First-principles data

At the GW (G₀W₀@r²SCAN) level, MgTe [R3m] shows a calculated band gap Eg of 4.15 eV. In the lab, MgTe (phase not stated) shows a band gap of 3.6 eV.
According to r²SCAN, TiMo2Cr2 [Cmcm] has a titanium 3d occupation number per atom of 2.8, an occupied Ti 3d band center relative to the Fermi level of -1.69 eV, a molybdenum 4d occupation number per atom of 5.2, an occupied Mo 4d band center relative to the Fermi level of -2.59 eV, a chromium 3d occupation number per atom of 5.2 and an occupied Cr 3d band center relative to the Fermi level of -1.79 eV.
At the r²SCAN+U level, CaBiFe2O6 [I4mm] shows a bismuth 6s occupation number per atom of 1.8, an occupied Bi 6s band center relative to the Fermi level of -8.72 eV, a bismuth 6p occupation number per atom of 1.3, an occupied Bi 6p band center relative to the Fermi level of -3.71 eV, an iron 3d occupation number per atom of 5.7 and an occupied Fe 3d band center relative to the Fermi level of -5.64 eV.
At the r²SCAN level, KCuAsO4 [I-4] shows a calculated band gap Eg of 1.28 eV.
At the r²SCAN level, Y5Ga3 [C2/m] shows an average Bader volume per Y atom of 20.5 Å^3 and an average Bader volume per Ga atom of 35.7 Å^3.
According to r²SCAN, Ca2MnPd4Ge3 [P-4m2] has a modulus of the manganese nuclear quadrupole coupling e²Qq/h of 14.1 MHz and a max. NQR freq. (Mn) of 4.23 MHz.
At the r²SCAN level, Ra2SrNpO6 [P21/c] shows an electron effective mass m* of 40.00 mₑ.
At the r²SCAN level, CrB2 [P63/mmc] shows a Drude plasma frequency of 3.84 eV, a √⟨v_F²⟩ of 3.90 ×10⁵ m/s, a ρ0 × λ of 14.1 ×10⁻¹⁶ Ω m², a smallest intraband plasma frequency of 3.31 eV, a maximum plasma frequency of 4.72 eV and a resistivity scaling figure of merit ρλ for the best axis of 11.2 ×10⁻¹⁶ Ω m².
According to r²SCAN, Co3AuSi6 [R-3m] has a DOS at the Fermi level of 0.39 per eV per atom.
According to r²SCAN+U, KV2(P2O7)2 [P-1] has a Drude plasma frequency of 0.43 eV, a √⟨v_F²⟩ of 0.96 ×10⁵ m/s, a ρ0 × λ of 283 ×10⁻¹⁶ Ω m², a smallest intraband plasma frequency of 0.10 eV, a maximum plasma frequency of 0.67 eV and a resistivity scaling figure of merit ρλ for the best axis of 123 ×10⁻¹⁶ Ω m².
At the r²SCAN+rVV10 level, CsRbReS4 [P21/m] shows a magnetic moment of 0.14 μB/atom.
At the r²SCAN level, NaSrPO4 [Pnma] shows an average Bader volume per Na atom of 9.3 Å^3, an average Bader volume per Sr atom of 15.9 Å^3, an average Bader volume per P atom of 2.8 Å^3 and an average Bader volume per O atom of 16.2 Å^3.